Simulation summary

| compound | symmetry | case | method | remark | result |
|---|---|---|---|---|---|
| α-cristobalite SiO2(101) with 4.9 Q³ silanols/nm² | - | surface O atom (bonded to 2 Si, and to La of the adsorbate; 1.7 Å below the adsorbate-free surface's top heavy atom) beside the adsorbed product of the step La-O-H* + Hf(NMe2)4 → La-O-Hf(NMe2)3* + HNMe2 (earlier: LaCp3 binds at O-H and loses Cp as CpH, then H2O replaces the grafted group's Cp with OH, releasing CpH (twice)), coverage 0.61 per nm² | r²SCAN on r²SCAN+rVV10 geometries | the product may have lower forms | Bader charge on O in the ground state -1.62 e; atoms-in-molecules (AIM) charge on O with the core vacancy present and its charge counted -0.92 e |
| clean α-Al2O3(0001) | - | O atom (bonded to C and Si; one of 3 alike) of intact adsorbed Si(OEt)4, coverage 0.73 per nm² | r²SCAN on r²SCAN+rVV10 geometries | - | Bader charge on O in the ground state -1.39 e; atoms-in-molecules (AIM) charge on O with the core vacancy present and its charge counted -0.78 e; Bader electrons gained by the adsorbate upon core-hole creation (overestimates the charge transfer) 0.09; CLS_max − CLS_min for O 1s over like atoms (initial state) 0.09 eV |
| m-ZrO2 | - | O interstitial (O_i), charge 0, on the O site with 3 Zr at 2.05 to 2.16 Å | r²SCAN | - | Bader charge on a single O atom at 0.0 Å from the defect centre -0.70 e; Bader charge on a single O atom at 1.5 Å from the defect centre -0.71 e; Bader charge on a single Zr atom at 2.2 Å from the defect centre 2.65 e; Bader charge on a single Zr atom at 2.3 Å from the defect centre 2.66 e; Bader charge on a single Zr atom at 2.4 Å from the defect centre 2.66 e; Bader charge on a single O atom at 2.5 Å from the defect centre -1.29 e |
| clean TiN(100) slab | - | O atom (in CO; bonded to C) of the adsorbed product of the step Ru(dmbd)(CO)3 → Ru(dmbd)(CO)2* + CO* (dmbd = 2,3-dimethylbutadiene), coverage 0.86 per nm² | r²SCAN on r²SCAN+rVV10 geometries | the product may have lower forms | Bader charge on O in the ground state -1.17 e; atoms-in-molecules (AIM) charge on O with the core vacancy present and its charge counted -0.77 e; Bader electrons gained by the adsorbate upon core-hole creation (overestimates the charge transfer) 1.00 |
| metal-insulator-metal stack of monoclinic (010) ZrO2 with (001) TiN electrodes and an additional oxygen dose of 5.5 × 10¹⁴ atoms/cm² | - | O atom (bonded to 1 Al at 1.85 Å and 3 Zr at 2.27 to 2.29 Å; bonded to the added Al; 4.4 Å into the monoclinic ZrO2(010) from the electrode's outer plane) at Al on Zr's site (3.4 Å into the monoclinic ZrO2(010) from the electrode's outer plane) in a stack | r²SCAN | one small model of the interface; includes a wider rearrangement of the stack; atoms move off their sites | Bader charge on O in the ground state -1.50 e; increase in electron population on the core-hole atom from states within about 1 eV of the Fermi energy 0.00 |
| monoclinic HfO2 | - | defect pair of F at the O position and the H interstitial (F_O–H_i), charge -2, on the O site with 4 Hf at 2.14 to 2.25 Å, atom: O with 4 Hf at 2.10 to 2.33 Å and 1 F at 2.47 Å, 2.2 Å from the defect | r²SCAN | - | ground-state Bader charge of O -1.33 e; shift in the QTAIM atomic charge of O from its value in the defect-free crystal 0.02 e |
| 4H-SiC(0001), with one OH on each top Si atom | - | surface O atom (bonded to H and Si, and to O of the adsorbate; donating an H bond to O; level with the adsorbate-free surface's top heavy atom) beside adsorbed atomic O, coverage 1.02 per nm² | r²SCAN on r²SCAN+rVV10 geometries | an idealized termination; at best metastable, as a reacted form is lower | Bader charge on O in the ground state -1.00 e |
| OH-terminated amorphous InGaZnO4 (6.9 OH nm⁻²) | - | surface O atom (bonded to H and Ga, and to Zr of the adsorbate; 0.7 Å below the adsorbate-free surface's top heavy atom) beside intact adsorbed ZrCl4, coverage 0.86 per nm² | r²SCAN on r²SCAN+rVV10 geometries | one small patch, and a learned potential made the glass; the surface is metastable, as it has a lower form; a bond of the surface opens | Bader charge on O in the ground state -1.33 e; atoms-in-molecules (AIM) charge on O with the core vacancy present and its charge counted -0.90 e |
| clean rutile TiO2(110) | - | surface O atom (bonded to 2 Ti, and to Mo of the adsorbate; level with the adsorbate-free surface's top heavy atom; one of 2 alike) beside the adsorbed product of the step MoO2Cl2 → MoO2Cl* + Cl*, coverage 0.87 per nm² | r²SCAN on r²SCAN+rVV10 geometries | the product may have lower forms | Bader charge on O in the ground state -1.15 e; atoms-in-molecules (AIM) charge on O with the core vacancy present and its charge counted -0.76 e; CLS_max − CLS_min for O 1s over like atoms (initial state) 0.28 eV |
| clean Si(100)-p(2×2) surface with asymmetric dimers | - | O atom (bonded to C; O-C 1.15 Å; one of 2 alike) of intact adsorbed Co(CO)3(NO), coverage 0.85 per nm² | r²SCAN on r²SCAN+rVV10 geometries | less sure, as electrons probably drifted into a level that the hole pulls down | atoms-in-molecules (AIM) charge on O with the core vacancy present and its charge counted -0.69 e; Bader electrons gained by the adsorbate upon core-hole creation (overestimates the charge transfer) 0.48 |
| Ru | P63/mmc | interstitial O, most stable site, O next to 4 Ru | r²SCAN | - | net Bader charge of oxygen -0.96 e; oxygen atomic volume V from Bader partitioning 7.0 Å3 |
| bare RuAl(110) | - | O atom (in O3Ru; bonded to Ru, and to 2 Al and Ru of the surface) of reacted RuO4 (split into O2Ru (on Al and Ru) and 2 × O (on Al and Ru)), coverage 1.00 per nm² | r²SCAN on r²SCAN+rVV10 geometries | other products may be lower | Bader charge on O in the ground state -1.40 e; atoms-in-molecules (AIM) charge on O with the core vacancy present and its charge counted -0.93 e; Bader electrons gained by the adsorbate upon core-hole creation (overestimates the charge transfer) 0.63 |